Calculations on ZrSe<sub>2</sub>I<sub>2</sub> (space group C2/m) with MACE-MPA-0+D3(BJ) (machine-learned potential) yield a bulk modulus of 24 GPa. Calculations on RbKNa<sub>2</sub>MgZn<sub>3</sub>P<sub>4</sub> (space group Cm) with TASK yield a mean electron effective mass of 0.30 electron masses. With r²SCAN, we obtain for IrNiCu (space group P3m1) a net magnetic moment of 0.37 μB per atom. With rVV10, we obtain for BiAsSe<sub>3</sub> (space group R3m) (pressure: 1 GPa) (remark: without LO-TO splitting) a highest zone-center phonon frequency of 202 cm⁻¹. With GGA-PBEsol, we obtain for BaYSe<sub>2</sub>F (space group P4/mmm) (-3% biaxial strain in (001), no Poisson relaxation) (remark: without LO-TO splitting) a highest zone-center phonon frequency of 442 cm⁻¹. Calculations on Sc<sub>2</sub>AsS (space group R-3m) with GGA-PBEsol yield a formation energy of -1.74 eV per atom. Calculations on Cs2AuCuSe2 (space group C2/m) with DFT-LDA yield a formation energy of -0.72 eV per atom. With r2SCAN+rVV10, we obtain for Ag<sub>4</sub>CaSb<sub>2</sub> (space group R-3m) a formation energy of -0.32 eV per atom. Calculations on BeHg3S2Se2 (space group Fmm2) with optPBE-vdW yield a shear modulus (Hill average) of 17.95 GPa, a Young's modulus (Hill average) of 48.15 GPa, a highest zone-centre vibration of the computed cell of 516.4 cm⁻¹, an energy of mixing from Be2SSe and Hg2SSe in the P-4m2 structure of 22.39 meV/atom, a Poisson's ratio (Hill average) of 0.341 and a longitudinal speed of sound in a polycrystal of 3.297 km/s. With optB88-vdW, we obtain for TaNbW<sub>2</sub> (space group Fm-3m) a formation energy of -0.08 eV per atom. Calculations on Ga<sub>9</sub>NAs<sub>8</sub> (space group P31m) (+2.4% (10-10) biaxial strain) with GGA-PBEsol (remark: doubtful: differences from other cells or methods may come from unequal k-meshes, smearings or other settings; without LO-TO splitting) yield a highest zone-center phonon frequency of 448 cm⁻¹. Calculations on Ag2CuTaTe4 (space group P-42m, No. 111) with B1WC yield a computed band gap of 2.00 eV.